Simulation summary

Calculations on AlAs3Ga2 [Imm2] (+2% biaxial strain in (001), no Poisson relaxation) with LDA (remark: without LO-TO splitting) yield a highest Γ-point phonon frequency of 346 1/cm.